Calculated properties

Calculations on MoRuSi$_2$ (No. 25) with GGA-PBE (remark: doubtful: it includes the strain energy of another functional's geometry) yield an energy of mixing from RuSi and MoSi in the P-6m2 structure of -37.85 meV/atom.